Ba2LaRu6Sb6 (Fmmm) by r2SCAN => mean distance from La to its 16 nearest neighbours 3.592 Å
lanthanum yttrium copper silicide (LaYCu₄Si₄) (Cmmm) by r2SCAN => mean distance from La to its 16 nearest neighbours 3.162 Å